crystal	space group	functional	result
NaIn2I3	Immm	DFT (PBEsol)	orientationally averaged electronic relative permittivity εr,∞ 6.526; zero-frequency electronic refractive index (directional average) 2.555
Sr3Ag2Mg2P4	P-3m1	DFT (r2SCAN)	volume 23.4 Å³/atom
Li2TlAlSe4	I-4	PBEsol+D3(BJ)	conduction-band effective mass 0.26 m₀
LaZnGe	P6/mmm	DFT (PBEsol)	incompressibility 68 GPa